Mo4NbSc in F-43m, No. 216
functional: r2SCAN
interband ε2 at 3 eV: 24
interband ε2 at 5 eV: 16

Ge4MgO12V2 in P1, No. 1
functional: r²SCAN+U
formation energy relative to the convex hull: 43 meV per atom
calculated density: 4.43 g/cm³

Br6CaCs2Ge in Fm-3m, No. 225
functional: r²SCAN+rVV10
density of states effective mass for electrons: 1.2 m₀
NC (300 K): 3.3e+19 cm^-3
energy separation between the two lowest conduction bands: 0.47 eV
effective hole mass: 1.6 m₀
hole density-of-states effective mass: 4.5 m₀
effective density of states for holes at T = 300 K: 2.4e+20 cm^-3

Al3Mn2Ti3 in Immm, No. 71
functional: r2SCAN
D(EF): 0.60 per eV per atom

AuMgPd2 in P4/mmm, No. 123
functional: r2SCAN
G: 45.1 GPa
modulus of elasticity: 122 GPa
Poisson's coefficient ν: 0.35
calculated density: 11.4 g/cm³
K: 139 GPa
universal anisotropy: 2.5

TiFeNi6 in P4/mmm
functional: r2SCAN
remark: metallic, and in good metals electrons carry most of the heat
Pugh ratio (K/G): 2.04
longitudinal wave speed cL: 6.43 km/s
transverse elastic wave velocity vt: 3.50 km/s
average elastic wave velocity vm: 3.90 km/s
Debye temperature TD: 520 K
κ_min: 1.5 W/m·K

Ba4GaSi3 in Pmm2, No. 25
functional: r2SCAN
C11: 71.0 GPa
C12: 14.6 GPa
C13: 13.9 GPa
C22: 66.7 GPa
C23: 24.9 GPa
C33: 43.1 GPa

C8H8Cl2CoN4 in I4122
functional: r²SCAN+rVV10
computed lowest direct bandgap: 1.58 eV

GaLa2 in Pnma, No. 62
functional: r2SCAN
free-carrier plasma frequency: 2.08 eV
vF,rms: 2.87 ×10⁵ m/s
resistivity–mean free path product (ρλ): 34.8 ×10⁻¹⁶ Ω m²
lowest Drude plasma frequency: 1.64 eV
max. plasma freq.: 2.46 eV
ρ0λ along the best axis: 26.4 ×10⁻¹⁶ Ω m²

GdLiO8W2 in P2/c, No. 13
functional: r²SCAN shifted to the HSE06 gap
threshold energy for direct absorption of 1 per micrometer: 5.26 eV
computed energy difference ΔE (absorption onset minus band gap): 0.14 eV
threshold energy for direct absorption of 10 per micrometer: 5.37 eV
coefficient of direct absorption for 589 nm light: 0.00 per μm
ideal solar cell efficiency η (thickness L = 0.5 μm, direct absorption): 0.0 %

Ca5Ge3 in I4/mcm
functional: r2SCAN
remark: metallic, and in good metals electrons carry most of the heat
Pugh ratio (K/G): 1.35
longitudinal wave speed cL: 5.09 km/s
transverse elastic wave velocity vt: 3.11 km/s
average elastic wave velocity vm: 3.43 km/s
Debye temperature TD: 339 K
κ_min: 0.69 W/m·K

Ag6CaLa5 in Cmmm, No. 65
functional: r2SCAN
reflectance at 450 nm: 44 %
reflectance at 550 nm: 55 %
reflectance at 633 nm: 48 %
reflectance at 650 nm: 49 %

Zr6Bi2Sb in P-62m
functional: r2SCAN
spectral extent of optical hyperbolicity: 0.00 eV
average imaginary part of the interband relative permittivity (800–2500 nm): 35

Ba3Tc2O7 in I4/mmm
functional: r2SCAN
antiferromagnetic ordering temperature: 570 K
magnetic transition temperature from mean-field theory (MFT): 1020 K
Weiss temperature θW: -893 K
total magnon bandwidth W_mag: 206 meV
maximum spin-wave velocity: 81 km/s

Bi3SbTe6 in P21/m
functional: r²SCAN+rVV10
me*: 0.23 m₀

CoNi2 in P21/m
functional: r2SCAN
C46: 1.3 GPa

MgZnGeO4 in Imma
functional: r2SCAN
hydrostatic pressure coefficient of the energy gap: 31.9 meV/GPa
computed dE_g/d ln V: -5.93 eV
computed dE_g^dir/d ln V: -5.93 eV
K: 186 GPa

C12H13BN8 in P2_1, No. 4
functional: r²SCAN+rVV10
average atomic basin volume of carbon from Bader analysis: 10.3 Å3
average atomic basin volume of hydrogen from Bader analysis: 5.6 Å3
average atomic basin volume of boron from Bader analysis: 1.4 Å3
average atomic basin volume of nitrogen from Bader analysis: 14.0 Å3

GaMg4Ni in C2/c, No. 15
functional: r2SCAN
real part of the dielectric function at 633 nm: -15
imaginary part of the relative permittivity at 633 nm: 22

Al3Pd7 in C2/m, No. 12
functional: r2SCAN
remark: metallic, and in good metals electrons carry most of the heat
Pugh ratio (K/G): 2.84
longitudinal wave speed cL: 5.20 km/s
transverse elastic wave velocity vt: 2.54 km/s
average elastic wave velocity vm: 2.86 km/s
Debye temperature TD: 350 K
κ_min: 0.97 W/m·K

Am3NbO6 in P21/c
functional: r²SCAN shifted to the HSE06 gap
computed energy difference ΔE (absorption onset minus band gap): 0.02 eV
threshold energy for direct absorption of 10 per micrometer: 1.07 eV
coefficient of direct absorption for 589 nm light: 26 per μm
ideal solar cell efficiency η (thickness L = 0.5 μm, direct absorption): 31.1 %

LaO6Sr2W in C2/m, No. 12
functional: r²SCAN+U
atomic volume: 15.1 Å³/atom

CrLiO7P2 in P2_1, No. 4
functional: r²SCAN+U
local magnetic moment on Cr: 2.43 μB

CsAuI2Br in I4/mmm
functional: r²SCAN+rVV10 shifted to the HSE06 gap
threshold energy for direct absorption of 10 per micrometer: 0.85 eV
ideal solar cell efficiency η (thickness L = 0.5 μm, direct absorption): 24.3 %

N10RaSi7 in Pc, No. 7
functional: r2SCAN
E_form: -1.33 eV per atom

AsNi2O6Sc in R3, No. 146
functional: r²SCAN+U
formation energy relative to the convex hull: 44 meV per atom
calculated density: 5.49 g/cm³

Tl2CaCdF6 in P4/mmm
functional: r2SCAN
⟨q_Bader⟩(Tl): 0.88 e
⟨q_Bader⟩(Ca): 1.66 e
⟨q_Bader⟩(Cd): 1.49 e
⟨q_Bader⟩(F): -0.82 e

C24H34N4NiS4 in P-1, No. 2
functional: r²SCAN+rVV10
formation energy relative to the convex hull: 161 meV per atom
cohesive energy of the solid: 4.56 eV per atom
calculated density: 1.45 g/cm³

Hf4IrNi3 in Pmm2, No. 25
functional: r2SCAN
interband ε2 at 3 eV: 13
interband ε2 at 5 eV: 9.8

Cu2F9KRb3 in P-3m1, No. 164
functional: r2SCAN
formation energy relative to the convex hull: 29 meV per atom
cohesive energy of the solid: 3.74 eV per atom
calculated density: 4.24 g/cm³

CdH2O8Se2 in P2_1/c, No. 14
functional: HSE06
computed lowest direct bandgap: 4.92 eV
computed fundamental gap including spin–orbit effects: 4.90 eV

Ba2Cu6GaPt in R-3m, No. 166
functional: r2SCAN
density of states at the Fermi level with spin-orbit coupling: 0.37 per eV per atom